In4Te3 (space group R-3m) by DFT (PBEsol) (remark: doubtful) -> density of states within about 0.4 eV of the Fermi level 0.442 states/eV per atom
Mn2AlB2 MAB phase, Mo at the Mn position, x_Mo = 25% by DFT (PBEsol) -> density of states within about 0.4 eV of the Fermi level 0.586 states/eV per atom, spin polarisation near the Fermi level 22.76 %, net spin moment of the cell 0.971 μB, largest spin moment on one atom 0.574 μB